DFT results

Formula; System; Theory; Remark; Result
O at N's lattice site in an m-HfO2(010) stack between TiN(001) electrodes; electrode surface layer at interface 1, local coordination 5×Ti, areal concentration 9.4×10¹³ cm⁻²; LAK; one site in one model; Bader charge of the O atom -1.42 e
non-crystalline In–Ga–Zn oxide with [In]:[Ga]:[Zn] = 3:1:1; "In atom (neighbours O at 2.11, 2.13, 2.14, 2.17 and 2.30 Å; nearest metal In at 3.19 Å; 4.36 Å from the defect) at an O vacancy (charge +1; the missing O was bonded to 2 In and 1 Ga; nearest metals In at 1.7 Å, Ga at 2.0 Å, In at 2.3 Å, In at 3.0 Å and In at 3.4 Å)"; LAK on r2SCAN geometries; "a learned potential made the glass; it may ionize in a larger cell; this form is never the stable one in HSE06"; "net s spin on the atom (in its PAW sphere) 0.003 electrons; net p spin on the atom (in its PAW sphere) 0.001 electrons; net d spin on the atom (in its PAW sphere) 0.001 electrons"
interstitial H near the interfaces of the Si(001)/SiO2/Hf0.5Zr0.5O2 stack; 6.5 Å into the Si from interface 1, the upper (001) face of Si against SiO2, bonded to 2 Si at charge +1, bonded to 1 Si at charge -1, Fermi level at the VBM of Si, against H2 molecules; HISS; "one site in one model; its depth differs with its charge; not checked against measurements"; formation energy (charge +1) 0.66 eV
gaseous InH(NH3); name: amminehydridoindium; CCSD(T)//ωB97X-D3(BJ); not checked against measurements; "vertical ionization energy 7.19 eV; adiabatic ionization energy 6.98 eV; adiabatic electron affinity (the anion is in loosely held pieces) 0.09 eV; anion vertical detachment energy (the anion is in loosely held pieces) 0.40 eV"
Al2O3 (amorphous, 7.2 surface F per nm²); "surface Al atom (bonded to 2 O and F, and to C of the adsorbate; 0.9 Å below the adsorbate-free surface's top heavy atom) beside reacted AlMe3 (split into C2H6Al (on F) and CH3 (on Al)), at a coverage of 0.90/nm²"; r2SCAN on r2SCAN+rVV10 geometries; "one small patch, and a learned potential made the glass; the surface is metastable, as it has a lower form; other products may be lower"; "Bader charge of Al (ground state) 2.42 e; Bader charge of Al (with the core hole, counting its charge) 2.75 e"
surface reaction N2H4* + F* ⟶ NH2NH* + HF* on the Mo(111) slab; -; rev-vdW-DF2; "this method missed its lab check; a lower minimum lies just before the saddle"; activation barrier from the separately adsorbed reactants 0.56 eV
surface reaction CHC(O)CH2O* + O* ⟶ CHC(O)CHO* + OH* on the Cu(111) slab; -; rev-vdW-DF2; not checked against measurements; reaction energy (each species adsorbed separately) -0.30 eV
aqueous conversion of [TiO(C6H4O2)(OH)2]²⁻ (distorted square pyramidal, singlet, ligand bound by 2 phenolic O) to [Ti(C6H4O2)(OH)4]²⁻ (octahedral, singlet, ligand bound by 2 phenolic O); "balanced by liquid water; ligand, in any protonation state: catecholate"; ωB97M-V/SMD//B3LYP-D4 with no outer waters; not checked against measurements; standard Gibbs energy change at 25 °C 12.3 kJ/mol